Calculated properties

N(CH3)2 + N2H4 → HN(CH3)2 + NH2NH reaction with all species adsorbed on N/Ti-terminated TiN(100) by rev-vdW-DF2 => d(N–H) at the transition state for the bond being cleaved 1.24 Å, N–H distance in the transition state, forming bond 1.39 Å, absolute value of the transition-state imaginary frequency, frozen slab 829 1/cm, net atomic Bader charges summed over the adsorbate in the transition state -0.62 e